Computed values

| Formula | Symmetry | Functional | Remark | Energy of mixing ΔE_mix (reference states: MnB2 and WB2, both in space group P6/mmm) [meV atom⁻¹] |
|---|---|---|---|---|
| MnWB4 | Immm, no. 71 | r2SCAN+rVV10 | doubtful: the cell and its end members may not have kept one structure | -47.12 |